Computed values

Cu-doped (10-12)[1-210] symmetric tilt GB in hcp Ru, areal solute density 1/0.69 nm⁻² | RPBE (remark: the same calculation in r2SCAN missed its lab check) | segregation energy from a substitutional site in bulk Ru (negative if bound) (most stable site): -0.49 eV